Calculated properties

RPBE gives NiAl [#221] (in shear on (001) along [100], other stresses relaxed) a shear stress (true) at 1.4% applied shear strain of 1.53 GPa, a shear stress (true) at 3.5% applied shear strain of 3.83 GPa, a shear stress (true) at 7% applied shear strain of 7.57 GPa, a shear stress (true) at 10.5% applied shear strain of 11.0 GPa, a shear stress (true) at 14% applied shear strain of 13.8 GPa and a shear stress (true) at 17.5% applied shear strain of 16.1 GPa. RPBE gives MgAl2O4 [#227] (spinel structure, in shear on (111) along [11-2], other stresses relaxed) a shear stress (true) at 1.4% applied shear strain of 0.93 GPa, a shear stress (true) at 3.5% applied shear strain of 2.25 GPa, a shear stress (true) at 7% applied shear strain of 4.19 GPa, a shear stress (true) at 10.5% applied shear strain of 5.81 GPa, a shear stress (true) at 14% applied shear strain of 7.11 GPa and a shear stress (true) at 17.5% applied shear strain of 8.15 GPa.